HISS predicts that defect complex of Cu_Ga and H near the interface of amorphous SiO₂ on amorphous InGaZnO₄ (2.8 Å into the amorphous InGaZnO4 from interface 1) (remark: one site in one model; shallow levels aren't counted; a broken-symmetry spin state) has a stable charge state q at EF = EV (amorphous InGaZnO₄) of 3 e and a q at EF = E_CBM of amorphous InGaZnO₄ of -1 e.